Computed values

crystal; space group; theory; imaginary dielectric function ε_2 (interband only) at 3 eV; imaginary dielectric function ε_2 (interband only) at 5 eV
AgSn2Se4; Fd-3m; r2SCAN+rVV10; 5.2; 13